DFT results

We ran DFT-r2SCAN on ScCu₃ in Pm-3m, cubic and found that its shear modulus is 38 GPa and its Young modulus is 102 GPa. When KErZnO₃ in Cmcm, orthorhombic is calculated with DFT-r2SCAN, the cell volume per atom is 16 Å^3/atom.